MnFe3Ni4 [I4/mmm], +1% uniaxial strain along [001] by PBE -> volume 11.5 Å³/atom